| Formula | System | Theory | Remark | Result |
|---|---|---|---|---|
| OH-covered m-HfO2(-111) (terminal hydroxyls: 2.3 nm⁻², bridging hydroxyls: 2.3 nm⁻²) | RuO4 adsorbed, 1.31 nm² of surface per supercell | transition-state theory on ωB97M-V//r2SCAN+rVV10 | not checked against measurements | molecular desorption activation energy from the local Arrhenius slope at 250 °C 1.02 eV; common logarithm of k_des in s⁻¹ for the molecularly adsorbed species leaving intact at 150 °C 5.6; common logarithm of k_des in s⁻¹ for the molecularly adsorbed species leaving intact at 250 °C 8.0; common logarithm of k_des in s⁻¹ for the molecularly adsorbed species leaving intact at 350 °C 9.5; common logarithm of k_des in s⁻¹ for the molecularly adsorbed species leaving intact at 450 °C 10.6 |
| bare Cu(111) | reaction Ru(tmm)(CO)3 → Ru(tmm)(CO)2* + CO* (Ru(tmm)(CO)3 = tricarbonyl(trimethylenemethane)ruthenium) at a full inhibitor layer of octylphosphonic acid (bound by OctPO3H2 → PC8H18O3* + ½ H2; 5.4 per nm²), less one molecule per cell,, 1.48 nm² cell | rev-vdW-DF2//r2SCAN+rVV10 | not checked against measurements; a structure isn't fully relaxed; a surface atom is drawn up, over an unknown barrier; from a constrained structure, not a true saddle; the inhibitors move aside, over an unknown barrier; the reference layer relaxed to a lower form | TS energy relative to separated reactants 3.67 eV; Ea from the adsorbed state 4.00 eV; transition-state energy difference between the inhibited and uninhibited surfaces (inhibited − uninhibited, each at its best site) 3.72 eV |